Computed values

- amorphous SiO2 with 4.1 OH per nm², adsorbed product of the step O-H* + SiH2I2 → O-SiH2I* + HI, coverage 0.69 per nm²: r2SCAN on r2SCAN+rVV10 geometries (remark: one small patch, and a learned potential made the glass; the surface is metastable, as it has a lower form; the product may have lower forms) shift of the vacuum level by the adsorbate (relative to the adsorbate-free surface) 0.09 eV
- hydroxylated α-Al2O3(0001), with 15.3 bridging OH per nm², adsorbed product of the step O-SiMe3* + AlMe3 → O-AlMe2* + SiMe4 (earlier: SiMe3(NMe2) binds at O-H and loses NMe2 as HNMe2), coverage 0.73 per nm²: r2SCAN on r2SCAN+rVV10 geometries (remark: the product may have lower forms) shift of the vacuum level by the adsorbate (relative to the adsorbate-free surface) 0.58 eV